Computed values

Within RPBE+D3, a neutral missing zinc atom (site 2 of 2) in zinc telluride [P6₃mc] (32-atom simulation cell) (remark: doubtful) is found to have a cell spin magnetic moment of 0.202 μB and a maximum atom-resolved spin moment of 0.025 μB.
A copper dopant on a palladium site in Mg₂Pd₃O₈ [P6₃mc] (1 in every 6 substituted) was studied in PBEsol0 (remark: doubtful), where its cell spin magnetic moment equals 1 μB and its maximum atom-resolved spin moment equals 0.617 μB.
Within AM05, a neutral Na vacancy (site 1 of 3) in Na5ReO6 [C2/m] (36-atom cell) is found to have a cell spin magnetic moment of 1 μB and a maximum atom-resolved spin moment of 0.148 μB.
A boron dopant on a silicon site (site 1 of 3) in ordered Ge₁.₅Si₁.₅N₄ [Pm] (1 in every 6 substituted) was studied in r²SCAN (remark: doubtful), where its cell spin magnetic moment equals 0.308 μB and its maximum atom-resolved spin moment equals 0.180 μB.
Au substituting for Mg (4-fold site) in Mg2Sn3O8 [P63mc] (1 in 4) was studied in GGA-PBE, where its cell spin magnetic moment equals 0.998 μB and its maximum atom-resolved spin moment equals 0.461 μB.
A silicon dopant on a gallium site (3-fold site) in Ga₂CS [P3m1] (+2% biaxial strain in the (0001) plane (indexed on the ordered cell), 1 in 18) was studied in GGA-PBEsol (remark: doubtful), where its cell spin magnetic moment equals 0.115 μB and its maximum atom-resolved spin moment equals 0.012 μB.
A nitrogen dopant on an oxygen site in Ba₂TiPbO₆ [Fm3̄m] (x_N = 16.7%) was studied in r²SCAN, where its cell spin magnetic moment equals 1 μB and its maximum atom-resolved spin moment equals 0.325 μB.
A tin dopant on an aluminum site (site 2 of 3) in Ga₄Al₃As₇ [R3m] (1 in every 9 substituted) was studied in LDA (remark: doubtful), where its cell spin magnetic moment equals 0.000 μB and its maximum atom-resolved spin moment equals 0.000 μB.
Within r2SCAN0, a neutral missing arsenic atom (site 1 of 2) in Ga₅N₂As₃ [Cm] (30-atom simulation cell) (remark: doubtful) is found to have a cell spin magnetic moment of 0.498 μB and a maximum atom-resolved spin moment of 0.034 μB.
Within HSE03, a cadmium dopant on an indium site (site 2 of 2) in In₂GaP₃ [P3m1] (1 in every 8 substituted) (remark: doubtful) is found to have a cell spin magnetic moment of 0.000 μB and a maximum atom-resolved spin moment of 0.000 μB.
A neutral Ga vacancy (site 2 of 2) in beta-Ga2Se3 [Cc] (30-atom cell) was studied in GGA-PBEsol, where its cell spin magnetic moment equals 0.964 μB and its maximum atom-resolved spin moment equals 0.138 μB.
A bromine dopant on a selenium site (next to 2 Pt and 1 Se) in PtPdSe₂S₂ [P1̄] (x_Br = 25%) was studied in r2SCAN+rVV10, where its cell spin magnetic moment equals 1 μB and its maximum atom-resolved spin moment equals 0.329 μB.
A cadmium dopant on a gallium site (site 3 of 4) in ordered GaSe₀.₂₅S₀.₇₅ [P3m1] (1 in every 16 substituted) was studied in r2SCAN+rVV10 (remark: doubtful: the moment doesn't fit the electron count, so bands are partly filled on this k-mesh), where its cell spin magnetic moment equals 0.778 μB and its maximum atom-resolved spin moment equals 0.069 μB.
Al substituting for Mn in cubic perovskite KMnF3 [Pm-3m] (1 in 8) was studied in r²SCAN (remark: doubtful: the moment doesn't fit the electron count, so bands are partly filled on this k-mesh), where its cell spin magnetic moment equals 5.003 μB and its maximum atom-resolved spin moment equals 4.564 μB.
Within LDA, neutral antisite selenium on the molybdenum sublattice (next to 6 Te) in MoSeTe [P6̄m2] (24-atom simulation cell) (remark: doubtful: the moment doesn't fit the electron count, so bands are partly filled on this k-mesh) is found to have a cell spin magnetic moment of 0.666 μB and a maximum atom-resolved spin moment of 0.320 μB.
A neutral missing oxygen atom (site 5 of 5) in TiWO₅ [Pmc2₁] (28-atom simulation cell) was studied in GGA-PBE (remark: doubtful), where its cell spin magnetic moment equals 0.001 μB and its maximum atom-resolved spin moment equals 0.001 μB.
A sulfur dopant on a nitrogen site (site 3 of 4) in germanium nitride [P31c] (1 in every 16 substituted) was studied in LDA, where its cell spin magnetic moment equals 0.967 μB and its maximum atom-resolved spin moment equals 0.472 μB.
Within rSCAN, N substituting for S (site 3 of 7) in CdS [R3m] (14.3% N) is found to have a cell spin magnetic moment of 1 μB and a maximum atom-resolved spin moment of 0.619 μB.
A phosphorus dopant on a sulfur site in manganese sulfide [R3̄m] (1 in every 14 substituted) was studied in GGA-PBEsol (remark: doubtful), where its cell spin magnetic moment equals 0.002 μB and its maximum atom-resolved spin moment equals 3.862 μB.
A neutral Cs vacancy in α-CsCl [Pm-3m] (32-atom cell) was studied in GGA-PBE (remark: doubtful: the moment doesn't fit the electron count, so bands are partly filled on this k-mesh), where its cell spin magnetic moment equals 0.834 μB and its maximum atom-resolved spin moment equals 0.064 μB.
A zinc dopant on an aluminum site (site 2 of 3) in HAl₅O₈ [P6₃mc] (1 in every 10 substituted) was studied in r²SCAN, where its cell spin magnetic moment equals 1 μB and its maximum atom-resolved spin moment equals 0.208 μB.
A nickel dopant on a gold site in LaAuO₂ [R3̄m] (x_Ni = 14.3%) was studied in GGA-PBEsol, where its cell spin magnetic moment equals 1 μB and its maximum atom-resolved spin moment equals 0.817 μB.
Within GGA-PBEsol, a nitrogen dopant on an oxygen site in HCdOCl [P6₃mc] (1 in every 8 substituted) is found to have a cell spin magnetic moment of 1 μB and a maximum atom-resolved spin moment of 0.162 μB.
Within GGA-PBEsol, a neutral missing zinc atom in BeZnSe₂ [R3m] (28-atom simulation cell) is found to have a cell spin magnetic moment of 0.041 μB and a maximum atom-resolved spin moment of 0.008 μB.